DFT results

According to PBE, HgZn4S5 [R3m] (+2.4% shear strain between [0001] and [11-20]) has a calculated Eg (direct) of 0.920 eV.

At the PBEsol level, MgCuZn2O4 [P3m1, No. 156] (on the lattice of MgCdZn2O4) shows a density of electronic states g(E) within roughly 0.2 eV on either side of the Fermi level of 0.445 states/eV per atom, a spin polarization near EF of -49.27 % and a maximum atom-resolved spin moment of 0.357 Bohr magnetons.

According to r2SCAN, tetragonal PbTiO3 [P4mm, No. 99] has a calculated Eg (direct) of 2.705 eV.

At the PBE level, Li2PdH4 [I4/mmm, No. 139] (+1.5% biaxial strain in the (001) plane) (remark: without LO-TO splitting) shows a highest optical phonon frequency at Γ of 1874 cm^-1.

At the GFN1-xTB (tight binding) level, InGa3N3Sb [P3m1, No. 156] (-1.6% biaxial strain in the (0001) plane) shows a volume of 15.2 A^3/atom.

At the MACE-MPA-0 (machine-learned potential) level, PdNi3 [Cmmm, No. 65] (-3.6% biaxial strain in the (100) plane, other dimensions held) shows a ΔE vs. the undeformed cell of 51.90 meV atom⁻¹ and a mean in-plane stress σ∥ (positive = tensile) of -21.05 GPa.

At the LDA level, K3TaO8 [I-42m] (-0.75% biaxial strain in the (001) plane) (remark: doubtful) shows a reciprocal of the direction-averaged inverse hole effective mass of 3.478 m0.

According to LDA, NiGe [P213, No. 198] has a density of electronic states g(E) within roughly 0.2 eV on either side of the Fermi level of 0.448 states/eV per atom.

According to vdW-DF-cx, Ca3AsSb [Pmm2, No. 25] has an enthalpy of formation of -0.96 eV per atom.

At the HSE06 level, a free-standing 2D crystal of CrOBr (on the lattice of CrOCl) shows a net magnetization of 1.00 Bohr magnetons per atom.

At the r2SCAN level, SiO2 [Fd-3m, No. 227] (+2.4% uniaxial strain along [001]) (remark: doubtful) shows a reciprocal of the direction-averaged inverse hole effective mass of 1.390 m0.

At the MACE-MPA-0 (machine-learned potential) level, RhCo4Ag [P-6, No. 174] shows a bulk elastic modulus of 153 GPa.

At the PBE+U level, Eu3Ag3Sb4 [I-43d, No. 220] shows a volume of 27.9 A^3/atom.

According to PET-OMAD-S (machine-learned potential), YScInN3 [P3m1, No. 156] has an enthalpy of formation of -1.24 eV per atom.

At the GW (G₀W₀@PBE) level, wurtzite MgTe [P63mc, No. 186] (+0.8% biaxial strain in the (11-20) plane) shows a calculated band-gap energy of 3.47 eV. Measurements on unstrained MgTe (β, wurtzite, P63mc) find a band gap of 3.49 eV (direct).

At the PBEsol level, LiPtCu [Imma] shows a calculated band-gap energy of 0.00 eV.